Computed values

| crystal | space group | system | method | remark | result |
|---|---|---|---|---|---|
| OH⁻ pathway for Si–N cleavage of the SiO_xN_y model cluster Si(OSiH<sub>3</sub>)<sub>2</sub>(NH<sub>2</sub>)-NHSiH<sub>3</sub> in water | - | microsolvated by 3 extra waters, 1 mol/L etchant, associative route | PBE0-D3(BJ)/SMD//B3LYP-D4 | this method missed its lab check | relative Gibbs energy of the post-reaction complex (25 °C, separated reactants as zero) -17.4 kJ mol⁻¹ |
| non-crystalline InGaZnO<sub>4</sub> | - | In atom (neighbours O at 2.10, 2.12, 2.15, 2.23, 2.30 and 2.32 Å; nearest metal In at 2.96 Å; 5.15 Å from the defect) at an O vacancy (charge +1; the missing O was bonded to 1 In, 1 Ga and 2 Zn; nearest metals Ga at 1.9 Å, Zn at 2.2 Å, Zn at 2.3 Å, In at 2.4 Å and Zn at 3.3 Å) | HSE06 on r²SCAN geometries | a learned potential made the glass; it may ionize in a larger cell; this form is never the stable one in HSE06 | atomic s spin population ρ<sub>s</sub> in the PAW sphere 0.004 electrons; spin-up minus spin-down p occupancy of the atom's PAW sphere 0.002 electrons; d contribution to the atomic spin moment inside the PAW sphere 0.001 electrons |
| reaction O2* → 2 O* on Ru(0001) precovered with 1.3 chd per nm² | - | 1.59 nm² cell, chd: 1,3-cyclohexadiene | rev-vdW-DF2 | this method missed its lab check on clean surfaces' barriers; the search may have missed a lower arrangement of the layer; any barrier to entering the layer is left out; the saddle is mainly another motion than the bond's breaking | energy of the activated complex relative to the reactant in the gas phase -2.34 eV |
| W→Al substitution (W in place of Al) at the Σ3 (112)[1-10] symmetric tilt GB in CsCl-structure IrAl | - | lowest-energy site, one solute atom per 0.88 nm² | r²SCAN | - | solute-to-nearest-Ir distance for the W solute 2.52 Å; solute-to-nearest-Al distance for the W solute 2.89 Å; Q<sub>Bader</sub>(W solute) 1.14 e; Hirshfeld spin moment of the W solute 0.00 Bohr magnetons; Voronoi cell volume of the W solute 14.4 Å3 |
| amorphous SiO<sub>2</sub> with 4.1 Si-CH<sub>3</sub> groups/nm² | - | Br atom (bonded to Hf; one of 4 alike) of intact adsorbed HfBr4, adsorbed at a surface density of 0.69 × 10¹⁴ per cm² | HSE06 ΔSCF on r²SCAN+rVV10 geometries | its lab check passed, but had no case like this; one small patch, and a learned potential made the glass | BE(Br 3d5/2) relative to E<sub>vac</sub> of the surface prior to adsorption (single-line experimental calibration) 73.44 eV |
| HfZrO4 | Pc | Al on Zr's site, polar orthorhombic phase, Hf and Zr in alternate (001) planes, charge 0, spin 1/2, about C1 symmetry, nucleus: Zr with 7 O at 2.03 to 2.31 Å, 4.79 Å from the atom with the most spin | HSE06 | a lower, rearranged state exists | ⁹¹Zr quadrupole coupling constant C<sub>Q</sub> 23.4 MHz; η<sub>EFG</sub> 0.82; atomic spin population (Voronoi partitioning) 0.001 electrons |
| gas-phase reaction AuMe3(NCMe) → AuMe3 + MeCN | - | NCMe: acetonitrile | ωB97M-V//PBE0-D3(BJ) | this method missed its lab check | ΔH<sub>diss</sub>(298 K) of the bond 82.4 kJ mol⁻¹; reaction Gibbs energy, Δ<sub>r</sub>G, at T = 298 K and p = 1 bar 42 kJ mol⁻¹; reaction Gibbs energy, Δ<sub>r</sub>G, at T = 500 K and p = 1 bar 13 kJ mol⁻¹; reaction Gibbs energy, Δ<sub>r</sub>G, at T = 700 K and p = 1 bar -16 kJ mol⁻¹ |
| gaseous RuI2(CO) | - | name: carbonyldiiodoruthenium | ωB97M-V//ωB97X-D3(BJ) | not checked against measurements | VIE 8.83 eV; adiabatic electron affinity E<sub>ea</sub> 3.33 eV |